Simulation summary

At the PBEsol on HSE06 geometries level, Si on Hf's site next to Zr on Hf's site in HfO2 (space group Pca21) (charge +1, spin 1/2, about C1 symmetry, nucleus: Hf with 7 O at 2.10 to 2.24 Å, 3.62 Å from the atom with the most spin) (remark: the electron may be partly the host's own; the isotropic part lacks core polarization) shows an isotropic hyperfine coupling constant of ¹⁷⁷Hf of -9.19 MHz and a ¹⁷⁷Hf anisotropic hyperfine parameter b (A∥ = a + 2b) of 0.18 MHz. According to r²SCAN on HSE06 geometries, Ga on Hf's site next to W on Hf's site in HfZrO4 (space group Pc) (polar orthorhombic phase, Hf and Zr in alternate (001) planes, charge 0, spin 1/2, about C1 symmetry, nucleus: Hf with 7 O at 2.02 to 2.27 Å, 3.77 Å from the atom with the most spin) (remark: hardly checked against measurements for such a metal; the isotropic part lacks core polarization) has an isotropic hyperfine coupling constant of ¹⁷⁷Hf of 3.53 MHz and a ¹⁷⁷Hf anisotropic hyperfine parameter b (A∥ = a + 2b) of 0.36 MHz. At the PBEsol on HSE06 geometries level, F on O's site next to Ti on Hf's site in HfSiO4 (space group I41/amd) (charge 0, spin 1/2, about Cs symmetry, nucleus: Hf with 8 O at 2.11 to 2.27 Å, 3.57 Å from the atom with the most spin) (remark: hardly checked against measurements for such a metal; the isotropic part lacks core polarization) shows an isotropic hyperfine coupling constant of ¹⁷⁷Hf of 12.9 MHz and a ¹⁷⁷Hf anisotropic hyperfine parameter b (A∥ = a + 2b) of 0.54 MHz.